Ti3GaO (Cmcm), Mo substituting for Ti (site 2 of 2), 1 in 18 / HSE12 / density of states within about 0.4 eV of the Fermi energy: 0.381 states/eV per atom
HfCuSn (P4/nmm), Zr substituting for Hf, 1 in 8 / DFT (PBEsol) / ΔE_sub: -0.41 eV
3R-YCuO2, Au_Cu, substituted fraction x = 1/7 / r²SCAN+rVV10 / ΔE_sub: 0.63 eV
Sc-Pd-Au compound ScPd4Au5 (P-1), (001) surface, 18.2-Å-thick slab / r²SCAN+SOC / electron work function: 4.88 eV
SrCaMgAsSb(100) (Cmc2_1), 9.0-Å-thick slab / TPSS / theoretical direct band gap: 0.813 eV
Pb2HgF6 (lead mercury fluoride) (Immm) / r2SCAN meta-GGA (remark: doubtful) / harmonic average of the effective mass of holes over crystal directions: 2.641 m_e
AuCrTe2 (gold chromium telluride) (R-3m), (11-20) surface, 9.9-Å-thick slab / HSE06 hybrid DFT / theoretical E_gap: 0.00 eV
Zr8ZnO9 (zirconium zinc oxide) (P1), intermediate pair / r2SCAN meta-GGA / shortest Zn–Zn distance: 4.258 Å
Pd-Au-Sn compound Pd2Au3Sn2 (C2/m), (001) surface, 7.7-Å-thick slab / PET-OMat-S (machine-learned potential) / surface formation energy: 0.76 J m-2
VTe2 (vanadium(IV) telluride) (R3m), freestanding sheet, 3L / r²SCAN+D3(BJ) (remark: doubtful) / electron affinity χ: 5.04 eV
SnTiNb2S8 (tin titanium niobium sulfide), V_S^{0} (site 7 of 8) in a sheet, periodic cell with 36 atoms / r2SCAN meta-GGA / density of states within about 0.4 eV of the Fermi energy: 0.318 states/eV per atom
Mn-Ga compound Mn2Ga5 (P4/mbm), (100) surface, 4.3-Å-thick slab / r²SCAN+rVV10 / electron work function: 4.26 eV
W-Mo compound W5Mo4 (C2/m), (100) surface, 9.4-Å-thick slab / DFT (PBEsol) / surface formation energy: 4.08 J m-2
TiSi2 (P3212), Sn substituting for Ti, 1 in 9 / vdW-DF-cx / density of states within about 0.4 eV of the Fermi energy: 0.397 states/eV per atom
Ir2NiO6 (P42/mnm), (001) surface, 13.9 Å film / HISS / largest on-site spin moment: 1.723 μB
ReOF2, Mn_Re in a sheet, substituted fraction x = 1/8 / optB88-vdW (remark: doubtful) / electron work function: 7.21 eV
Sr2UCu2S5 (strontium uranium copper sulfide) (C2/m), V_Cu^{0}, 30-atom host supercell, chemical potentials taken from the elemental phases / DFT (PBEsol) / E_f: 0.06 eV
Mg-Au-Ag compound Mg3Au2Ag2 (R-3m), (11-20) surface, 9.2-Å-thick slab / DFT-LDA (remark: doubtful) / density of states within about 0.2 eV of the Fermi energy: 0.309 states/eV per atom
Hf2TiTe6, neutral Te vacancy (next to 3 Hf) in a sheet, 27-atom cell / DFT (PBEsol) / electron work function: 4.60 eV
Pd-Ni-Cu compound PdNiCu2 (R-3m), (10-10) surface, 4.5-Å-thick slab / DFT (PBEsol) / surface formation energy: 1.99 J m-2
Ti-Ir-Zn compound Ti3Ir2Zn3 (P-62m), (10-10) surface, 6.0-Å-thick slab / PBEsol+DMFT / highest long-lived on-site d-electron moment in the paramagnetic (PM) phase: 0.287 μB / highest instantaneous on-site magnetic moment of the d electrons: 1.662 μB / quasiparticle mass renormalisation: 1.203
Ag2TeS (Cmc2_1) / vdW-DF3-opt1 / density of states within about 0.2 eV of the Fermi energy: 0.150 states/eV per atom
NiAs-type niobium(II) sulfide(10-10) (P6_3/mmc), 11.3-Å-thick slab / r²SCAN+D3(BJ)-ATM / density of states within about 0.2 eV of the Fermi energy: 0.576 states/eV per atom
Fr2Pd3Te4 (francium palladium telluride) (Fmmm) / MS0 / theoretical E_gap: 0.88 eV